YBiC3N6 (Cm); BLYP; theoretical band gap 2.01 eV
HfNiGa (P-62m); SCAN; density of states within about 0.2 eV of the Fermi level 0.274 states/eV per atom
SrLu$_{2}$HfO$_{6}$ (R-3), ε$_{biax}$ = -2% in the (0001) plane; DFT (r2SCAN); volume 14.5 Å³/atom
InGaMgS4 (R3m); RPA@r²SCAN; formation energy -1.04 eV/atom